{"formula": "C7H11NO4", "sg": "P21", "case": "at 1 GPa", "xc": "r2SCAN+D3(BJ)", "remark": "without LO-TO splitting", "top zone-centre optical mode [cm^-1]": 3636}
{"formula": "Zn2Cd3MgTe6", "sg": "P3m1", "xc": "PET-OMAD-S+D3(BJ) (machine-learned potential)", "remark": "without LO-TO splitting", "top zone-centre optical mode [cm^-1]": 285}